First-principles data

compound  space group  case  method  electronic DOS in a window of about ±0.2 eV centered on the Fermi energy [states/eV per atom]
Zn$_6$HfSc$_2$  #191  (10-10)-oriented surface, 19.3-Å-thick slab  MS-PBEl  0.764